At the r²SCAN level, neutral O at an interstitial site (O_{i}) in ScPd (Pm-3m) (32-atom cell, Sc-rich) shows a formation enthalpy of -3.82 eV. According to HSE, MgBe3Po4 (P-43m) has a crystal density of 6.637 g cm⁻³, a ⟨dNN⟩ of 2.599 angstrom, a lattice parameter along the a axis of 6.055 angstrom, an average distance from Be to its 4 nearest neighbors of 2.572 angstrom and an average distance from Mg to its 4 nearest neighbors of 2.784 angstrom. At the PET-OMat-S (machine-learned potential) level, the (1 0 0) surface plane of Cs2TeCl4Br2 (I4/mmm) (15.1 Å film) shows a specific surface energy of 0.05 J m-2. According to GGA-PBEsol, an O atom occupying a P lattice site (O_{P}) (site 5 of 5) in Ga5Al3P5As3 (Pm) (1 in 10) has a computed HOMO-LUMO gap of 0.000 eV.